Computed values

A neutral Ni-on-Ge antisite (next to 6 Ni and 3 Ta) in TaNiGe in P-62m (27-atom cell) was studied in DFT (r2SCAN), where its average outward movement of the atoms coordinating the defect site equals -0.071 angstrom and its maximum host-atom displacement equals 0.220 angstrom. A neutral K monovacancy (4-fold site) in α-K$_3$NiO$_2$ (24-atom supercell) was studied in DFT (r2SCAN), where its average outward movement of the atoms coordinating the defect site equals 0.224 angstrom and its maximum host-atom displacement equals 0.760 angstrom. A neutral Al monovacancy (next to 11 Al and 1 Ni) in NiAl$_8$ in I4/mmm, No. 139 (27-atom supercell) was studied in DFT (r2SCAN), where its average outward movement of the atoms coordinating the defect site equals -0.018 angstrom and its maximum host-atom displacement equals 0.146 angstrom. Within DFT (r2SCAN), a neutral Cu-on-Nb antisite in NbCu$_2$ in P6$_3$/mmc, No. 194 (36-atom supercell) is found to have an average outward movement of the atoms coordinating the defect site of -0.025 angstrom and a maximum host-atom displacement of 0.089 angstrom. A neutral Se monovacancy (next to 1 Ag and 3 Sn) in Ag$_2$CoSn$_3$Se$_8$ in R-3m, No. 166 (28-atom supercell) was studied in DFT (PBEsol), where its average outward movement of the atoms coordinating the defect site equals -0.234 angstrom and its maximum host-atom displacement equals 1.149 angstrom. Within DFT (r2SCAN), a neutral La vacancy in LaAgOSe in P4/nmm (32-atom cell) is found to have an average outward movement of the atoms coordinating the defect site of 0.262 angstrom and a maximum host-atom displacement of 0.262 angstrom. Within DFT (r2SCAN), a neutral Bi-on-Zr antisite in ZrBi in P2$_1$3, No. 198 (32-atom supercell) (remark: doubtful: the result may have an error that comes from the set-up or the analysis) is found to have an average outward movement of the atoms coordinating the defect site of 0.083 angstrom. Within r²SCAN+D3(BJ), a neutral Se vacancy (site 1 of 6) in In7GaTe2Se6 in Pm (32-atom cell) is found to have an average outward movement of the atoms coordinating the defect site of -0.144 angstrom and a maximum host-atom displacement of 0.443 angstrom. A neutral Sc-on-Au antisite (site 1 of 2) in ScAuO3 in Cmmm (30-atom cell) was studied in DFT (r2SCAN), where its average outward movement of the atoms coordinating the defect site equals 0.037 angstrom and its maximum host-atom displacement equals 0.332 angstrom. Within DFT (r2SCAN), a neutral Zr monovacancy in Y$_3$Zr$_2$N$_4$ in P-3m1, No. 164 (36-atom supercell) is found to have an average outward movement of the atoms coordinating the defect site of 0.168 angstrom and a maximum host-atom displacement of 0.199 angstrom. A neutral Pd vacancy (site 2 of 5) in Hf3Pd12Ag in P4/mmm (32-atom cell) was studied in DFT (r2SCAN), where its average outward movement of the atoms coordinating the defect site equals -0.015 angstrom and its maximum host-atom displacement equals 0.025 angstrom. A neutral Ga monovacancy in Ir$_2$Ga in P2/m, No. 10 (24-atom supercell) was studied in DFT (r2SCAN), where its average outward movement of the atoms coordinating the defect site equals -0.028 angstrom and its maximum host-atom displacement equals 0.164 angstrom. A neutral Si vacancy (next to 1 Ge and 3 Si) in Sn6GeSi3 in P1 (30-atom cell) was studied in DFT (PBEsol) (remark: doubtful: a label or description may not fit the structure that was computed), where its average outward movement of the atoms coordinating the defect site equals -0.474 angstrom. A neutral Ni monovacancy (next to 9 Ni and 2 P) in LaNi$_8$P$_2$ in C2/m, No. 12 (33-atom supercell) was studied in DFT (r2SCAN), where its average outward movement of the atoms coordinating the defect site equals -0.039 angstrom and its maximum host-atom displacement equals 0.145 angstrom. Within DFT (r2SCAN), a neutral Ba monovacancy (9-fold site) in Ba$_3$Ti$_4$O$_9$ in R-3m, No. 166 (32-atom supercell) is found to have an average outward movement of the atoms coordinating the defect site of 0.008 angstrom and a maximum host-atom displacement of 0.347 angstrom. Within DFT (r2SCAN), a neutral Sc-on-In antisite in Sc5Au4In in P4/mmm (40-atom cell) is found to have an average outward movement of the atoms coordinating the defect site of 0.009 angstrom and a maximum host-atom displacement of 0.353 angstrom. Within hybrid DFT (HSE06), a neutral S-on-Se antisite in Cd2SSe in P-4m2 (32-atom cell) is found to have an average outward movement of the atoms coordinating the defect site of -0.082 angstrom and a maximum host-atom displacement of 0.087 angstrom. Within DFT (r2SCAN), a neutral Au vacancy in Au2Sn3 in P63/mmc (40-atom cell) is found to have an average outward movement of the atoms coordinating the defect site of -0.156 angstrom and a maximum host-atom displacement of 0.270 angstrom. Within DFT (r2SCAN), a neutral Zr-on-In antisite in Zr$_4$InC$_2$S in P-6m2, No. 187 (32-atom supercell) is found to have an average outward movement of the atoms coordinating the defect site of 0.004 angstrom and a maximum host-atom displacement of 0.039 angstrom. Within hybrid DFT (HSE06), a neutral S vacancy (site 2 of 7) in In2Sn3S7 in P21/m (48-atom cell) is found to have an average outward movement of the atoms coordinating the defect site of 0.127 angstrom and a maximum host-atom displacement of 1.010 angstrom. A neutral Ti vacancy (site 1 of 2) in Hf3ZrTi2N6 in P1 (36-atom cell) was studied in DFT (r2SCAN), where its average outward movement of the atoms coordinating the defect site equals 0.090 angstrom and its maximum host-atom displacement equals 0.136 angstrom. A neutral C vacancy (next to 4 Nb and 2 V) in NbVC in C2/m (36-atom cell) was studied in DFT (r2SCAN), where its average outward movement of the atoms coordinating the defect site equals 0.042 angstrom and its maximum host-atom displacement equals 0.127 angstrom. Within r²SCAN+rVV10, a neutral Mo-on-Se antisite (next to 2 Mo and 1 Nb) in NbMoS$_2$Se$_2$ in P-1, No. 2 (24-atom supercell) is found to have an average outward movement of the atoms coordinating the defect site of -0.123 angstrom and a maximum host-atom displacement of 0.190 angstrom. Within hybrid DFT (HSE06), a neutral H monovacancy in LiH$_2$SeI in Pmma, No. 51 (40-atom supercell) is found to have an average outward movement of the atoms coordinating the defect site of -0.416 angstrom and a maximum host-atom displacement of 0.708 angstrom. A neutral Mo-on-Pd antisite in MoPd$_{12}$ in Im-3, No. 204 (26-atom supercell) was studied in DFT (r2SCAN), where its average outward movement of the atoms coordinating the defect site equals -0.032 angstrom and its maximum host-atom displacement equals 0.064 angstrom. A neutral Co-on-Ti antisite (site 2 of 3) in ScTi$_5$Co$_6$ in Immm, No. 71 (24-atom supercell) was studied in DFT (r2SCAN), where its average outward movement of the atoms coordinating the defect site equals 0.035 angstrom and its maximum host-atom displacement equals 0.096 angstrom. A neutral Ge-on-Sc antisite in ScGe$_3$ in Cmcm, No. 63 (32-atom supercell) was studied in DFT (r2SCAN), where its average outward movement of the atoms coordinating the defect site equals 0.014 angstrom and its maximum host-atom displacement equals 0.085 angstrom. A neutral Co monovacancy in MoIr$_2$Co in Cmcm, No. 63 (32-atom supercell) was studied in DFT (r2SCAN), where its average outward movement of the atoms coordinating the defect site equals -0.012 angstrom and its maximum host-atom displacement equals 0.076 angstrom. A neutral N monovacancy (site 2 of 4) in ZrTi$_4$NbN$_6$ in P2/m, No. 10 (24-atom supercell) was studied in DFT (r2SCAN), where its average outward movement of the atoms coordinating the defect site equals -0.001 angstrom and its maximum host-atom displacement equals 0.026 angstrom. A neutral Te-on-Hg antisite (site 2 of 2) in Cd3Hg2Te5 in Cm (30-atom cell) was studied in DFT (r2SCAN), where its average outward movement of the atoms coordinating the defect site equals 0.177 angstrom and its maximum host-atom displacement equals 0.311 angstrom. Within DFT (r2SCAN), a neutral Al monovacancy in Zr$_3$Co$_2$PdAl$_3$ in P31m, No. 157 (27-atom supercell) is found to have an average outward movement of the atoms coordinating the defect site of -0.020 angstrom and a maximum host-atom displacement of 0.343 angstrom. Within DFT (r2SCAN), a neutral Cu-on-W antisite (14-fold site) in W$_2$RuCuAl$_4$ in Pmm2, No. 25 (32-atom supercell) is found to have an average outward movement of the atoms coordinating the defect site of -0.007 angstrom and a maximum host-atom displacement of 0.103 angstrom.